DFT results

NH4⁺-assisted cleavage by F⁻ of the Si–O bond in a Si(OSiH3)3-OH cluster representing SiO2 in water (3 further explicit waters, etchant at 1 mol/L, its parts already together, associative path) was studied in ωB97M-V/SMD//B3LYP-D4 (remark: this method missed its lab check), where its electronic energy of the adduct intermediate relative to the separated reactants equals -55.3 kJ mol⁻¹, its ΔE(TS2, Si–O cleavage + H transfer) vs. separated reactants equals -0.8 kJ mol⁻¹ and its relative electronic energy of the product complex (separated reactants set to zero) equals -20.7 kJ mol⁻¹.
Sn–N bond scission by HF(aq) in the Sn(OH)3-NHSn(OH)3 cluster model of an oxidized Sn nitride surface (3 further explicit waters, etchant at 1 mol/L, a path on which the metal first binds the new group) was studied in ωB97M-V/SMD//B3LYP-D4 (remark: this method missed its lab check; includes the metal's uptake of water; the metal may hold too few waters; forms with a further bridge, which can be much lower, were left out), where its relative electronic energy of the intermediate with the bond uncleaved and a new ligand other than water at the metal center (separated reactants = 0) equals -213.6 kJ mol⁻¹, its ΔE(TS2, Sn–N cleavage + H transfer) vs. separated reactants equals -145.1 kJ mol⁻¹ and its relative electronic energy of the product complex (separated reactants set to zero) equals -221.5 kJ mol⁻¹.
the Ga(OH)2(H2O)-PH2 + HO2⁻ reaction in aqueous solution (Ga–P bond oxidation, GaP cluster model) (3 further explicit waters, etchant at 1 mol/L, multistep oxidation) was studied in ωB97M-V/SMD//B3LYP-D4 (remark: this method missed its lab check; includes the metal's uptake of water; the metal may hold too few waters), where its electronic energy of the intermediate relative to the separated reactants (with the bond whole and no new group other than water on the metal after the oxidant has split) equals -452.4 kJ/mol and its TS2 electronic energy referenced to the free reactants (Ga-P bond-breaking step involving 2 H transfers) equals -375.0 kJ mol⁻¹.
the aqueous oxidation of the Si-Si bond of SiH2(NH2)-SiH3 (a cluster model of silicon-rich nitride) by peracetic acid (3 further explicit waters, etchant at 1 mol/L, multistep oxidation) was studied in ωB97M-V/SMD//B3LYP-D4 (remark: this method missed its lab check), where its electronic energy of the adduct intermediate relative to the separated reactants equals -79.2 kJ mol⁻¹, its electronic energy of the second transition state relative to the separated reactants (2 Si-O bonds form, Si-Si breaks and O-O breaks) equals -31.0 kJ/mol and its relative electronic energy of the product complex (separated reactants set to zero) equals -622.0 kJ mol⁻¹.